- clean (110) surface of molybdenum, surface Mo atom (bonded to H and 10 Mo, and to Ge of the adsorbate; level with the adsorbate-free surface's top heavy atom; one of 3 alike) beside reacted GeH4 (split into GeH (on Mo) and 3 × H (on Mo)), surface coverage 0.89 nm⁻²: RPBE ΔSCF on r²SCAN+rVV10 geometries (remark: its lab check passed, but had no case like this; other products may be lower) core-level Mo 3d5/2 binding energy (from the Fermi level, calibrated to one measured line) 227.69 eV, core-level Mo 3d5/2 binding-energy shift (relative to the substrate's own line) -0.20 eV